At the DFT (r2SCAN) level, a dilute Al solute in CoGaGe2 (Cmcm) shows a solution energy of Al of -0.99 eV, an enthalpy of dissolution per Al atom at saturation of -0.12 eV and a volume change per Al solute atom of -3.1 Å³. According to DFT (r2SCAN), a dilute Al solute in MoPt3Si4 (Pnma) has a solution energy of Al of -1.31 eV, an enthalpy of dissolution per Al atom at saturation of 0.10 eV and a volume change per Al solute atom of 0.6 Å³.